Simulation summary

With DFT (PBEsol), we obtain for the band of the antisymmetric Si-O stretch of O bonded to C and Si (mixed with the skeletal bend at Si bonded to C, two O and Si; one mode per cell) at the reacting site after the step Si-H* + Si(nPr)(OMe)3 → Si-Si(nPr)(OMe)2* + MeOH on H/Si(100)-(2×1) at 1 ML coverage (one H on each dimerized Si) (in-plane cell area of 1.2 nm²) (remark: not checked against measurements; the product may have lower forms) a surface-normal component of the infrared intensity per cell of 8.7 km/mol.
With HSE06-D3(BJ), we obtain for the band of the O-H stretch of weakly hydrogen-bonded OH bonded to Si (4 modes per cell) on α-cristobalite SiO2(101) with 4.9 single silanols per nm² (1.6 nm² cell) (remark: not checked against measurements) a surface-normal component of the infrared intensity per cell of 92 km/mol.